First-principles data

When the NiSi(010) slab with one Mg atom substituted at the Si site 3.3 Å below its Ni/Si-terminated surface (b < a < c setting) is calculated with rev-vdW-DF2 (remark: this method missed its lab check on pure metals), the formation energy of substitutional Mg on the Si site (referenced to the elemental solids) is 0.58 eV and the segregation energy relative to the equivalent site 5.0 Å below the surface (negative if this site is favored) is -0.17 eV.
When a single H dopant replacing a host atom 2.3 Å under the Ru(10-11) surface (H at the vacancy edge, cost of creating the vacancy included) is calculated with RPBE on rescaled rev-vdW-DF2 geometries (remark: the same calculation in rev-vdW-DF2 missed its lab check on pure metals), the defect formation energy of substitutional H at Ru site, referenced to gaseous ½ H2 and elemental solid Ru is 2.54 eV and the segregation energy relative to the equivalent site 4.4 Å below the surface (negative if this site is favored) is 0.04 eV.
When the RhAl(110) slab with one Sc atom substituted at the Rh site 0.2 Å below its Al/Rh-terminated surface is calculated with rev-vdW-DF2 (remark: this method missed its lab check on pure metals), the formation energy of substitutional Sc on the Rh site (referenced to the elemental solids) is 0.77 eV and the segregation energy relative to the equivalent site 4.3 Å below the surface (negative if this site is favored) is -1.50 eV.
When Zn_Ti in C49-TiSi2(021) (Si termination, site depth 4.2 Å) (a < c < b setting) is calculated with r²SCAN+rVV10 on rescaled rev-vdW-DF2 geometries (remark: the same calculation in rev-vdW-DF2 missed its lab check on pure metals; the real surface would probably be partly covered by its own adatoms), the formation energy of substitutional Zn on the Ti site (referenced to the elemental solids) is 4.29 eV.
When substitutional Pd on a top-layer Si site of the Mo/Si-terminated tetragonal MoSi2(110) surface is calculated with RPBE on rescaled rev-vdW-DF2 geometries (remark: the same calculation in rev-vdW-DF2 missed its lab check on pure metals), the formation energy of substitutional Pd on the Si site (referenced to the elemental solids) is -0.36 eV and the segregation energy relative to the equivalent site 4.5 Å below the surface (negative if this site is favored) is -2.63 eV.
When Zr in place of one Ti atom 3.1 Å below the Si/Ti-terminated TiSi(210) surface (axes b < c < a) is calculated with rev-vdW-DF2 (remark: this method missed its lab check on pure metals), the formation energy of substitutional Zr on the Ti site (referenced to the elemental solids) is -0.14 eV and the segregation energy relative to the equivalent site 5.1 Å below the surface (negative if this site is favored) is -0.10 eV.
When a single S dopant replacing a host atom 2.5 Å under the Mo(111) surface is calculated with RPBE on rescaled rev-vdW-DF2 geometries (remark: the same calculation in rev-vdW-DF2 missed its lab check on pure metals), the substitution energy ΔE_sub (S reservoir: H2S gas minus H2, Mo reservoir: solid Mo) is 1.95 eV and the segregation energy relative to the equivalent site 5.2 Å below the surface (negative if this site is favored) is -0.02 eV.
We ran rev-vdW-DF2 on Si/Ti-terminated Ti5Si3(0001) with one Si atom 2.6 Å below the surface replaced by Nb (remark: this method missed its lab check on pure metals) and found that its formation energy of substitutional Nb on the Si site (referenced to the elemental solids) is 2.99 eV and its segregation energy relative to the equivalent site 5.1 Å below the surface (negative if this site is favored) is -0.32 eV.